Computed values

- MgZnO2 [Cm], Ga replacing Zn (Ga(Zn)), biaxial ε∥ = -1.5% in (10-10) ({211} in cubic indices), 1/9 substitution: DFT (PBEsol) a 5.719 Å, lattice parameter b 3.186 Å, unit cell dimension c 5.538 Å, mean dopant-site bond length (CN = 4) 1.883 Å, ΔV_atom/V_atom 0.520 %
- ZrTiSi2 [Pmn21], (100) surface, 3.7 Å film: DFT (PBEsol) work function φ 4.09 eV
- delafossite CuGaO2, (11-20) facet, d_slab = 8.9 Å: DFT (r2SCAN) surface energy σ 1.18 J/m2
- trigonal Y2O2S, (11-20) facet, d_slab = 3.8 Å: DFT-LDA electron affinity χ 2.67 eV
- L21 MnNi2Al, (110) facet, d_slab = 8.1 Å: DFT (PBEsol) work function φ 4.77 eV
- InSbSTe2 [R3m], ultrathin sheet, 1L: HSE06@PBE calculated band gap 0.90 eV
- SnSiO4 [Cmmm], (010) facet, d_slab = 9.7 Å: DFT (PBEsol) calculated minimum direct band gap 1.449 eV
- MgZn4SSe4 [Cm], As replacing Se (As(Se)) (site 3 of 4), 1/12 substitution: PW91 (remark: doubtful: it includes the strain energy of another functional's geometry) substitution energy E_sub 2.65 eV
- tetrataenite (NiFe), (110) facet, d_slab = 5.2 Å: DFT (PBEsol) magnetic moment per atom 1.77 μB/atom
- In5AlSb6 [Pm]: SevenNet-0 (machine-learned potential) incompressibility 39 GPa
- zircon-type HfSiO4: DFT (PBEsol) (remark: doubtful: it includes the strain energy of another functional's geometry) ΔHf -3.31 eV/atom [experiment: formation enthalpy = -2050.6 kJ/mol (hafnon (zircon structure), 298 K, drop solution calorimetry)]
- Hf2CO [R-3m], (10-10) surface, 5.6 Å film: DFT (PBE) (remark: doubtful: it includes the strain energy of another functional's geometry) surface energy σ 2.55 J/m2
- ZrGa3 [I4/mmm], (100) facet, d_slab = 9.7 Å: DFT-LDA (remark: doubtful: it includes the strain energy of another functional's geometry) surface energy σ 1.82 J/m2
- Sn3Ge2SiN8 [Pm], vanadium replacing Sn (site 1 of 3), 16.7% V doping: r²SCAN0 (remark: doubtful) calculated largest spacing between adjacent energy levels near the Fermi level 3.078 eV
- Ga4Te2SeS, ultrathin sheet: rSCAN (remark: doubtful) VBM depth below vacuum 5.88 eV
- Pb4FeRuTa2O12 [I4/mmm]: AM05 magnetic moment per atom 0.30 μB/atom
- TiW2 [C2/m], (110) facet, d_slab = 7.8 Å: EAM (force field) surface energy σ 2.28 J/m2
- MgCd3Te4 [R3m]: PET-OMat-S (machine-learned potential) V/N 35.9 Å^3/atom
- NiZrP2 [P4/nmm], (100) facet, d_slab = 5.4 Å: SevenNet-l3i5 (machine-learned potential) surface energy σ 1.44 J/m2
- Sn3SSe5 [Cm], ultrathin sheet, 1L: PBE+D3(BJ) harmonic mean of the directional hole effective masses 0.408 m_0
- thortveitite-type Y2Si2O7, (110) facet, d_slab = 5.4 Å: DFT (PBEsol) electron affinity χ 2.42 eV
- Pt3S2Se4 [P3m1], Br substituting for S (site 2 of 2), 1 in 8: DFT (r2SCAN) average DOS within approximately ±0.4 eV of the Fermi level 0.230 states/eV per atom
- Mg3ZnO4 [Pm], neutral O vacancy (site 2 of 4), 32-atom cell: PBE+D3(BJ) calculated largest spacing between adjacent energy levels near the Fermi level 2.360 eV, calculated occupied-unoccupied gap 2.360 eV
- theta-Al2O3, (001) facet, d_slab = 5.5 Å: DFT (PBEsol) VBM depth below vacuum 6.62 eV
- RhCuAl2 [P4/mmm], (110) surface, 8.4 Å film: DFT-LDA average DOS within approximately ±0.2 eV of the Fermi level 0.433 states/eV per atom
- AlIn3N4 [Pm-3m]: DFT (PBEsol) highest zone-center phonon frequency of the computed cell 543.4 cm⁻¹
- GaN, (110) film, about 8 Å thick, with In for the outermost Ga: DFT (PBE) VBM depth below vacuum 4.69 eV
- MnNiO2 [P4/mmm], (110) surface, 6.5 Å film: DFT (PBE) (remark: not the ground state) work function φ 3.68 eV
- Si3CGe2 [Cm], B replacing Si (B(Si)) (site 2 of 6), 1/18 substitution: DFT (PBE) a 15.85 Å, lattice parameter b 3.565 Å, unit cell dimension c 7.325 Å, avg. dopant–NN distance 1.673 Å, ΔV_atom/V_atom -2.721 %
- MoSSe [P-6m2], As replacing Se (As(Se)), +2% (0001) epitaxial strain, dopant fraction 1/8: revPBE (remark: doubtful: it includes the strain energy of another functional's geometry) substitution energy E_sub 1.61 eV
- Pt5Ni3Ge2Si6 [Pm], neutral Si-site vacancy (V(Si)) (site 6 of 6), cell size N_atoms = 32: DFT (PBE) average DOS within approximately ±0.4 eV of the Fermi level 0.277 states/eV per atom
- In3Ga3P3SbAs2 [Cm]: DFT (PBE) (remark: doubtful: it includes the strain energy of another functional's geometry) mixing energy relative to InGaPAs and InGaPSb in the P1 structure 17.54 meV per atom